Computed values

formula	system	method	remark	result
V_O–2F complex near the a-SiO2/β-Ga2O3(-201) interface	depth 1.0 Å in β-Ga2O3 (from interface 1)	r2SCAN meta-GGA	one site in one model; the same calculation in HSE06 missed its lab check	(+1/0) CTL referenced to the VBM of β-Ga2O3 0.13 eV
interstitial H near the interface of amorphous Al2O3 on β-Ga2O3(-201)	0.2 Å into the β-Ga2O3 from interface 1, bonded to 1 O at charge +1, bonded to 3 Al at charge -1	r2SCAN meta-GGA	one site in one model; a metastable level in HSE06; the same calculation in HSE06 missed its lab check	(0/-1) CTL referenced to the VBM of β-Ga2O3 1.99 eV